BePb3S4 [I-42m] | HSE06 hybrid DFT | calculated minimum direct band gap: 0.849 eV
Mg2CdNd [Fm-3m] | r2SCAN meta-GGA | mean atomic volume: 24.6 Å3/atom
Mg3Ga [Pm-3m] | r2SCAN meta-GGA (remark: without LO-TO splitting) | highest phonon wavenumber at q = 0 (without LO–TO splitting): 285 cm⁻¹
AuZn2Ga [R3m] | PET-OMAD-S (machine-learned potential) | mean atomic volume: 17.1 Å3/atom